LiMnO4 in Cmcm, Na substituting for Li, 1 in 8 / r²SCAN / calculated widest DOS gap near the Fermi level E_F: 1.739 eV / calculated HOMO-LUMO energy gap ΔE_HL: 1.739 eV
CoLaPdSb2 in P4/nmm / HSE06 / calculated band-gap energy: 0.00 eV
Al8Si(101) slab in I4/mmm, 3.6 Å film / r²SCAN / E_vac − E_F: 4.52 eV
Bi2Mg6N in Fm-3m / PBEsol / V/N: 20.3 A^3/atom